Simulation summary

Calculations on WRh2Al in No. 123 (+2% biaxial strain parallel to (100), zero out-of-plane strain) with DFT (r2SCAN) yield a nearest-neighbor distance averaged over all atoms of 2.648 Å, a minimum first-shell coordination distance d_min of W of 2.772 Å and a maximum distance from W to its first-shell neighbors of 2.878 Å.
Calculations on chalcopyrite zinc tin diarsenide in No. 122 (+1.5% biaxial strain parallel to (001), zero out-of-plane strain) with hybrid DFT (HSE06) yield a nearest-neighbor distance averaged over all atoms of 2.544 Å, a minimum first-shell coordination distance d_min of As of 2.513 Å and a maximum distance from As to its first-shell neighbors of 2.637 Å.
With DFT (r2SCAN), we obtain for IrAg2Ni in I4/mmm (on the lattice of IrCo2Ni) a nearest-neighbor distance averaged over all atoms of 2.505 Å and a mean distance d_avg of the 12 nearest atoms from the Ag site of 2.511 Å.
Calculations on L10 FePd in P4/mmm (spins up-up-down) with DFT (PBEsol) yield a nearest-neighbor distance averaged over all atoms of 2.644 Å.
Calculations on V4MnRu in No. 123 (+4.5% shear, axes [100] and [001]) with DFT (r2SCAN) yield a nearest-neighbor distance averaged over all atoms of 2.495 Å, a minimum first-shell coordination distance d_min of Ru of 2.544 Å and a maximum distance from Ru to its first-shell neighbors of 2.605 Å.
With DFT (r2SCAN), we obtain for In3Ga4AlAs8 in Pm (+2% biaxial strain in the (010) plane, other dimensions held) a nearest-neighbor distance averaged over all atoms of 2.519 Å, a minimum first-shell coordination distance d_min of In of 2.613 Å and a maximum distance from In to its first-shell neighbors of 2.683 Å.
With DFT (PBEsol), we obtain for Li3Mg in Fm-3m (on the lattice of Li3Tl) a nearest-neighbor distance averaged over all atoms of 2.848 Å and a mean distance d_avg of the 8 nearest atoms from the Mg site of 2.848 Å.
With hybrid DFT (HSE06), we obtain for indium orthotantalate (InTaO4) in No. 63 (-2.4% biaxial strain parallel to (001), zero out-of-plane strain) a nearest-neighbor distance averaged over all atoms of 1.876 Å, a minimum first-shell coordination distance d_min of Ta of 1.803 Å and a maximum distance from Ta to its first-shell neighbors of 1.882 Å.
With DFT (PBEsol), we obtain for KNi2IO6 in R3 (remark: not the ground state; doubtful) a nearest-neighbor distance averaged over all atoms of 1.995 Å and a mean distance d_avg of the 6 nearest atoms from the K site of 2.542 Å.
Calculations on Sn3Cu2AgS8 in R-3m (on the lattice of Ti3Cu2AgS8) with DFT (r2SCAN) yield a nearest-neighbor distance averaged over all atoms of 2.285 Å and a mean distance d_avg of the 6 nearest atoms from the Sn site of 2.508 Å.
With DFT (PBEsol), we obtain for Co2PdPt2 in No. 12 (at the lattice parameters of Co2PdNi2) a nearest-neighbor distance averaged over all atoms of 2.437 Å and a mean distance d_avg of the 12 nearest atoms from the Pt site of 2.545 Å.
With hybrid DFT (HSE06), we obtain for Ca2MnSbO6 in C2/m (+3.6% shear strain between [001] and [010]) (remark: not the ground state) a nearest-neighbor distance averaged over all atoms of 1.993 Å, a minimum first-shell coordination distance d_min of Sb of 1.941 Å and a maximum distance from Sb to its first-shell neighbors of 2.011 Å.
Calculations on PdNi6Ag2In3 in No. 156 (at the lattice parameters of PdNi6Cu2In3) with DFT (PBEsol) yield a nearest-neighbor distance averaged over all atoms of 2.468 Å and a mean distance d_avg of the 14 nearest atoms from the Ag site of 2.800 Å.
Calculations on Cu2PbSe2Te in No. 44 (at the lattice parameters of Cu2GeSe2Te) with DFT (r2SCAN) yield a nearest-neighbor distance averaged over all atoms of 2.403 Å and a mean distance d_avg of the 4 nearest atoms from the Pb site of 2.762 Å.
Calculations on MgCd3Se3Te in No. 25 (at the lattice parameters of MgPb3Se3Te) with DFT (r2SCAN) yield a nearest-neighbor distance averaged over all atoms of 2.749 Å and a mean distance d_avg of the 6 nearest atoms from the Cd site of 3.094 Å.
Calculations on NbAu2 in No. 191 (-4.5% biaxial strain parallel to (11-20), zero out-of-plane strain) with DFT (r2SCAN) yield a nearest-neighbor distance averaged over all atoms of 2.612 Å, a minimum first-shell coordination distance d_min of Au of 2.605 Å and a maximum distance from Au to its first-shell neighbors of 2.975 Å.